Calculated properties

[r²SCAN] ZrTiN₂ in R-3m, rhombohedral: computed energy band gap = 0.00 eV
[DFT-LDA] zinc-blende AlSb: bulk modulus K = 57 GPa; vs observed: bulk modulus = 58 GPa (zincblende)